| formula | symmetry | theory | computed band gap [eV] |
|---|---|---|---|
| Ba10Cu5O17 | P-1 | hybrid DFT (HSE06) | 1.08 |
| Ba3Ti2NbO9 | P-3m1 | hybrid DFT (HSE06) | 0.00 |